Simulation summary

Calculations on GeSb2Te5 in C2/m, No. 12 with r²SCAN+rVV10 yield a V/N of 37.1 Å3/atom.
With r²SCAN+rVV10, we obtain for Ba7Zn2In4Sn6Br2 in R-3m a shear modulus μ of 21 GPa and an E-modulus of 52 GPa.
Calculations on the (112) surface of Be2GeCN4 in I-4 with r2SCAN (remark: may be polar) yield a specific surface energy of 2.41 J/m^2.
Calculations on NbS48V27 in C2/m, No. 12 with r2SCAN yield a crystal density of 3.67 g cm⁻³, a cohesive energy per atom of 4.75 eV/atom and a DOS at EF of 0.203 per eV per atom.
Calculations on Ge13Lu3Ru4 in Pm-3n, No. 223 with r2SCAN yield a formation energy per atom of -0.38 eV/atom.
With r2SCAN, we obtain for F2Mg3O12Ta4 in P21/c, No. 14 a magnetic moment of 0.00 μB per atom.
Calculations on GeH6C2P2O6 in P63 with r²SCAN+rVV10 yield a V/N of 11.2 Å3/atom.
Calculations on a (001) slab of B2Cu2I2O3 in C2, No. 5 with r2SCAN yield a specific surface energy of 0.03 J/m^2.
Calculations on Ge2WN4 in P63/mmc with r²SCAN+rVV10 yield a magnetic moment of 0.00 μB per atom.
With HSE06, we obtain for AcO4Ta in Pnma, No. 62 a calculated min. direct gap of 4.99 eV, a crystal density of 8.96 g cm⁻³ and a ΔE vs. competing phases of 8 meV/atom.
With HSE06, we obtain for Cl8GdH32MgN16Zn2 in P2/m, No. 10 a calculated band gap Eg of 1.38 eV.
Calculations on InSn3 in I-42d with HSE06+D3 yield a magnetic moment of 0.00 μB per atom.